DFT results

According to DFT (r2SCAN), Re3B in Cmcm has a cohesive energy of 7.43 eV per atom.
At the DFT (r2SCAN) level, chalcopyrite CuSe<sub>2</sub>Tl shows a cohesive energy of 3.06 eV per atom.
At the DFT (r2SCAN) level, B<sub>3</sub>CsO<sub>5</sub> in P2<sub>1</sub>2<sub>1</sub>2<sub>1</sub> shows a cohesive energy of 6.31 eV per atom.
According to DFT (r2SCAN), marcasite P<sub>2</sub>Ru has a cohesive energy of 5.05 eV per atom.